r2SCAN run on Sr4RhSn2O10 (space group P2_1/c, #14) finished: mean atomic volume = 13.6 Å^3/atom